At the r2SCAN level, Li2N3 (space group Pm-3) shows a volume of 12 Å³/atom. At the r2SCAN level, Heusler MgNi2In shows a shear modulus of 43.6 GPa and a Young's modulus (Y) of 117 GPa. At the r2SCAN+rVV10 level, Fr3Ra2SbBr4 (space group R-3m) shows a formation energy from the elements of -1.8 eV atom⁻¹. According to HSE06, rosiaite-type SrSb2O6 has a calculated smallest valence-to-conduction band separation at the same k-point of 5.11 eV. At the HSE06 level, CsAcMgPoTe2 (space group Cmcm) shows a calculated band-gap energy of 2.8 eV. At the r2SCAN level, Ti6Os7P5 (space group P-6) shows a volume of 14 Å³/atom. At the r2SCAN+U level, Fe2SiO4F (space group P-1) shows a formation energy from the elements of -2.3 eV atom⁻¹. At the r2SCAN+U level, CuCoMnF6 (space group P42nm) shows a magnetic moment of 0.0 μB/atom.